compound, symmetry, case, method, remark, result
indium(III) selenide (In2Se3), Imm2, hole-type charge carriers, HSE06 with spin–orbit coupling, -, Seebeck coefficient at 600 K (doping 1e+18 per cm³) 639 μV/K; Seebeck coefficient at 600 K (doping 1e+19 per cm³) 440 μV/K; Seebeck coefficient at 600 K (doping 1e+20 per cm³) 243 μV/K; Seebeck coefficient at 600 K (doping 1e+21 per cm³) 68 μV/K
Tl4GeS4, Cc, hole-type charge carriers, r2SCAN with spin–orbit coupling, -, Seebeck coefficient at 600 K (doping 1e+18 per cm³) 716 μV/K; Seebeck coefficient at 600 K (doping 1e+19 per cm³) 518 μV/K; Seebeck coefficient at 600 K (doping 1e+20 per cm³) 318 μV/K; Seebeck coefficient at 600 K (doping 1e+21 per cm³) 115 μV/K
Tl2Te3, C2/c, electrons, r2SCAN with spin–orbit coupling, "The undoped crystal's own electrons and holes change the coefficient by 10 μV/K or more up to 10¹⁸ per cm³ at 600 K and up to 10¹⁹ at 900 K, and the second set's often at heavier doping and lower temperature too. Those values hang on the gap, and on giving electrons and holes the same relaxation time. r2SCAN usually makes a gap too narrow. HSE06 gives these bands a gap of 0.68 eV", Seebeck coefficient at 600 K (doping 1e+18 per cm³) -462 μV/K; Seebeck coefficient at 600 K (doping 1e+19 per cm³) -326 μV/K; Seebeck coefficient at 600 K (doping 1e+20 per cm³) -171 μV/K; Seebeck coefficient at 600 K (doping 1e+21 per cm³) -60 μV/K
gallium aluminum nitride (Ga3AlN4), Pm, hole-type charge carriers, r2SCAN with spin–orbit coupling, -, Seebeck coefficient at 600 K (doping 1e+18 per cm³) 718 μV/K; Seebeck coefficient at 600 K (doping 1e+19 per cm³) 520 μV/K; Seebeck coefficient at 600 K (doping 1e+20 per cm³) 326 μV/K; Seebeck coefficient at 600 K (doping 1e+21 per cm³) 152 μV/K
KZn4P3, R-3m, electrons, HSE06 with spin–orbit coupling, -, Seebeck coefficient at 600 K (doping 1e+18 per cm³) -651 μV/K; Seebeck coefficient at 600 K (doping 1e+19 per cm³) -453 μV/K; Seebeck coefficient at 600 K (doping 1e+20 per cm³) -256 μV/K; Seebeck coefficient at 600 K (doping 1e+21 per cm³) -70 μV/K
Cd2GeAs4, Pnma, hole-type charge carriers, r2SCAN with spin–orbit coupling, "The undoped crystal's own electrons and holes change the coefficient by 10 μV/K or more up to 10¹⁸ per cm³ at 600 K and up to 10¹⁹ at 900 K, and the second set's often at heavier doping and lower temperature too. Those values, of which some even have their sign reversed, hang on the gap, and on giving electrons and holes the same relaxation time. r2SCAN usually makes a gap too narrow. HSE06 gives these bands a gap of 0.66 eV", Seebeck coefficient at 600 K (doping 1e+18 per cm³) 158 μV/K; Seebeck coefficient at 600 K (doping 1e+19 per cm³) 316 μV/K; Seebeck coefficient at 600 K (doping 1e+20 per cm³) 156 μV/K; Seebeck coefficient at 600 K (doping 1e+21 per cm³) 70 μV/K
lithium orthotantalate (Li3TaO4), P2/c, hole-type charge carriers, HSE06 with spin–orbit coupling, -, Seebeck coefficient at 600 K (doping 1e+18 per cm³) 813 μV/K; Seebeck coefficient at 600 K (doping 1e+19 per cm³) 615 μV/K; Seebeck coefficient at 600 K (doping 1e+20 per cm³) 417 μV/K; Seebeck coefficient at 600 K (doping 1e+21 per cm³) 226 μV/K
HZO (HfZrO4), I41/a, negative charge carriers (e⁻), HSE06 with spin–orbit coupling, -, Seebeck coefficient at 600 K (doping 1e+18 per cm³) -617 μV/K; Seebeck coefficient at 600 K (doping 1e+19 per cm³) -420 μV/K; Seebeck coefficient at 600 K (doping 1e+20 per cm³) -240 μV/K; Seebeck coefficient at 600 K (doping 1e+21 per cm³) -136 μV/K
Hf3GeO8, P-43m, negative charge carriers (e⁻), HSE06 with spin–orbit coupling, -, Seebeck coefficient at 600 K (doping 1e+18 per cm³) -701 μV/K; Seebeck coefficient at 600 K (doping 1e+19 per cm³) -502 μV/K; Seebeck coefficient at 600 K (doping 1e+20 per cm³) -307 μV/K; Seebeck coefficient at 600 K (doping 1e+21 per cm³) -131 μV/K
Zn3(AsO4)2, P21/c, holes, HSE06 with spin–orbit coupling, -, Seebeck coefficient at 600 K (doping 1e+18 per cm³) 713 μV/K; Seebeck coefficient at 600 K (doping 1e+19 per cm³) 514 μV/K; Seebeck coefficient at 600 K (doping 1e+20 per cm³) 318 μV/K; Seebeck coefficient at 600 K (doping 1e+21 per cm³) 139 μV/K
ZnIn2Te2S2, P1, hole-type charge carriers, HSE06 with spin–orbit coupling, -, Seebeck coefficient at 600 K (doping 1e+18 per cm³) 558 μV/K; Seebeck coefficient at 600 K (doping 1e+19 per cm³) 362 μV/K; Seebeck coefficient at 600 K (doping 1e+20 per cm³) 183 μV/K; Seebeck coefficient at 600 K (doping 1e+21 per cm³) 68 μV/K
MoO3, Pc, electrons, HSE06 with spin–orbit coupling, -, Seebeck coefficient at 600 K (doping 1e+18 per cm³) -623 μV/K; Seebeck coefficient at 600 K (doping 1e+19 per cm³) -425 μV/K; Seebeck coefficient at 600 K (doping 1e+20 per cm³) -227 μV/K; Seebeck coefficient at 600 K (doping 1e+21 per cm³) -51 μV/K
Cd2TeSe, P-4m2, holes, r2SCAN with spin–orbit coupling, "The undoped crystal's own electrons and holes change the coefficient by 10 μV/K or more up to 10¹⁸ per cm³ at 900 K, and the second set's often at heavier doping and lower temperature too. Those values hang on the gap, and on giving electrons and holes the same relaxation time. r2SCAN usually makes a gap too narrow. HSE06 gives these bands a gap of 1.11 eV", Seebeck coefficient at 600 K (doping 1e+18 per cm³) 570 μV/K; Seebeck coefficient at 600 K (doping 1e+19 per cm³) 376 μV/K; Seebeck coefficient at 600 K (doping 1e+20 per cm³) 199 μV/K; Seebeck coefficient at 600 K (doping 1e+21 per cm³) 76 μV/K
HgCd2Te3, Cc, electrons, r2SCAN with spin–orbit coupling, "The undoped crystal's own electrons and holes change the coefficient by 10 μV/K or more up to 10¹⁸ per cm³ at 900 K, and the second set's often at heavier doping and lower temperature too. Those values hang on the gap, and on giving electrons and holes the same relaxation time. r2SCAN usually makes a gap too narrow. HSE06 gives these bands a gap of 0.72 eV", Seebeck coefficient at 600 K (doping 1e+18 per cm³) -216 μV/K; Seebeck coefficient at 600 K (doping 1e+19 per cm³) -88 μV/K
ZnV2O2F8, P-1, negative charge carriers (e⁻), r2SCAN with spin–orbit coupling, "The electrons are so heavy that they may hop rather than move in bands, which the calculation assumes", Seebeck coefficient at 600 K (doping 1e+18 per cm³) -856 μV/K; Seebeck coefficient at 600 K (doping 1e+19 per cm³) -658 μV/K; Seebeck coefficient at 600 K (doping 1e+20 per cm³) -459 μV/K; Seebeck coefficient at 600 K (doping 1e+21 per cm³) -259 μV/K
MgPdPt2O6, Cmmm, electrons, r2SCAN with spin–orbit coupling, "The undoped crystal's own electrons and holes change the coefficient by 10 μV/K or more up to 10¹⁹ per cm³ at 900 K, and the second set's often at heavier doping and lower temperature too. Those values, of which some even have their sign reversed, hang on the gap, and on giving electrons and holes the same relaxation time. r2SCAN usually makes a gap too narrow. HSE06 gives these bands a gap of 2.18 eV", Seebeck coefficient at 600 K (doping 1e+18 per cm³) -752 μV/K; Seebeck coefficient at 600 K (doping 1e+19 per cm³) -560 μV/K; Seebeck coefficient at 600 K (doping 1e+20 per cm³) -363 μV/K; Seebeck coefficient at 600 K (doping 1e+21 per cm³) -180 μV/K